Task: estimate the r2SCAN result for La<sub>3</sub>CuO<sub>6</sub> (Cmc2<sub>1</sub>).
Answer: atomic volume 15.8 Å^3/atom

Q: What does r2SCAN give for TiPt12Ga3 (P4/mmm)?
A: The atomic volume is 15.0 Å^3/atom.